- (V_O + H) near the interface of amorphous SiO2 with overlying orthorhombic Hf0.5Zr0.5O2(100), 1.8 Å from interface 2, on the orthorhombic Hf0.5Zr0.5O2 side: TASK (remark: one site in one model; the same calculation in HSE06 missed its lab check) E(+1/-1) − Ev, orthorhombic Hf0.5Zr0.5O2 4.45 eV
- an O vacancy near the interface of orthorhombic Hf0.5Zr0.5O2(100) on amorphous Al2O3, 0.7 Å into the amorphous Al2O3 from interface 1, at a site bonded to 2 Al + 1 Hf: HISS (remark: one site in one model; the same calculation in HSE06 missed its lab check) E(+1/0) − Ev, orthorhombic Hf0.5Zr0.5O2 5.52 eV